Within r2SCAN, Ca9Mg4Sb9 [Pbam] is found to have a magnetic moment per atom of 0.00 μB/atom.

Ga2GeS2 [P-3m1] was studied in r²SCAN+D4, where its magnetic moment per atom equals 0.00 μB/atom.